Calculated properties

Task: estimate the DFT (r2SCAN) result for ZnRu3 (P-6m2) (ε_biax = +2% in the (10-10) plane, all other strains zero).
Answer: mean nearest-neighbor separation 2.641 Å, shortest Zn–neighbor distance in the first coordination shell 2.727 Å and d_max from Zn to its first coordination shell 2.768 Å

Q: What does DFT (r2SCAN) give for V5Ge (Cmmm) (lattice fixed to that of Nb5Ge)?
A: The mean nearest-neighbor separation is 2.813 Å and the mean distance between the V site and its first-shell neighbors is 2.994 Å.

Q: What does DFT (r2SCAN) give for Au2Ca4SbP (P2/m) (lattice fixed to that of Ca4Au2AsP)?
A: The mean nearest-neighbor separation is 2.920 Å and the average Sb-site bond length (6 nearest neighbors) is 2.995 Å.

Q: What does DFT-PBEsol give for Sc2RuPt (P4/mmm) (+3% biaxial strain in the (100) plane, other dimensions held)?
A: The mean nearest-neighbor separation is 2.814 Å, the shortest Sc–neighbor distance in the first coordination shell is 2.796 Å and the d_max from Sc to its first coordination shell is 3.371 Å.